Calculated properties

CaGeIn (P3m1, trigonal)
functional: PBEsol
remark: without LO-TO splitting
top zone-centre optical mode: 201 cm⁻¹